Formula, Symmetry, Functional, Bulk modulus [GPa]
Zn2NiLa, Cmcm, DFT-PBE, 73
ZnHg3La2, P6/mmm, DFT-r2SCAN, 59